WC run on lead dioxide (Pnma), Hf substitutional on Pb, 1 out of 8 (remark: doubtful: it includes the strain energy of another functional's geometry) finished: substitutional energy = -8.17 eV